{"formula": "transition state of the gas-phase ligand metathesis of GeH4 with AlI3 yielding GeH3I and AlHI2", "case": "along the singlet reaction coordinate", "xc": "ωB97X-D3(BJ)", "distance between the Ge and H atoms of the bond being broken [Å]": 1.86, "Mayer bond order of the scissile germanium–hydrogen bond": 0.37, "distance between the Al and I atoms of the bond being broken [Å]": 2.56, "Mayer bond order of the scissile aluminum–iodine bond": 0.81, "Ge-I distance (forming bond) [Å]": 2.86, "Mayer bond order (MBO) of the Ge–I bond being formed": 0.53}